r²SCAN-D4//ωB97X-D3(BJ) gives the initial complex formed between AlF$_3$ and CH$_3$OH in the gas phase before protolytic cleavage to Al(CH$_3$O)F$_2$ and HF (singlet) (remark: not checked against measurements) an enthalpy at 298 K relative to the separated reactants of -143.6 kJ/mol. PW6B95-D3(BJ)//ωB97X-D3(BJ) predicts that an intermediate complex in the gas-phase oxidative addition reaction of Ru(CH$_2$CHCHCH$_2$)(CO)$_2$ with H$_2$ yielding RuH$_2$(CH$_2$CHCHCH$_2$)(CO)$_2$ (singlet, with both the old and the new bonds) (remark: not checked against measurements) has an enthalpy at 298 K relative to the separated reactants of -62.0 kJ/mol.